DFT results

According to PBEsol+D3(BJ), Cu2Al in P-3m1 has an average DOS within approximately ±0.2 eV of the Fermi level of 0.223 states/eV per atom.
At the SOGGA level, V5Pd in C2/m shows an average DOS within approximately ±0.4 eV of the Fermi level of 1.053 states/eV per atom.
According to LAK, substitutional Sb (Sb_{Bi}) in rhombohedral bismuth (site fraction 1/32) (remark: doubtful) has an average DOS within approximately ±0.4 eV of the Fermi level of 0.122 states/eV per atom.
At the r²SCAN level, ZrTa7Al4C4 in Cm shows an average nearest-neighbor distance around Ta (CN = 3) of 2.177 Å and an average nearest-neighbor distance around Zr (CN = 3) of 2.262 Å.
At the GGA-PBEsol level, a (100) slab of Mo2RuNi (~8 Å slab cut parallel to {110} of the tetragonal parent structure, with Ag occupying the outermost Ni sites) shows an average DOS within approximately ±0.2 eV of the Fermi level of 1.014 states/eV per atom.
According to TM, a neutral Sb vacancy in La4SbN2 in P21/m (28-atom cell) has an average DOS within approximately ±0.4 eV of the Fermi level of 0.727 states/eV per atom.
At the HISS level, ordered Ta2.5Nb0.5In in I4/mmm shows a calculated E_gap of 0.00 eV.
According to HSEsol, the (001) surface of HfCoSi2 in Cmcm (3.9 Å film) has a work function of 4.73 eV.
At the r²SCAN level, a substitutional Mn impurity at the Fe site (Mn_{Fe}) in sodium ferrite in Pc (site fraction 1/8) shows a net μ_spin per cell of 1 μ_B and a largest on-site spin moment of 3.686 μ_B.
At the rev-vdW-DF2 level, beryllium selenide in P-3m1 shows an electron band mass of 0.49 mₑ.
According to PET-OMat-S (machine-learned potential), PdNi2InSb in P3m1 has a C44 of 44.43 GPa, a Hill-averaged Poisson ratio of 0.343, an aggregate compressional wave velocity VP of 4.392 km s⁻¹, a polycrystalline transverse sound velocity of 2.149 km s⁻¹ and an elastic Debye temperature θD of 280.2 K.
According to r²SCAN, Ba2CaRuO6 in Fm-3m (remark: not the ground state) has a net magnetic moment μ of 0.20 μB/atom.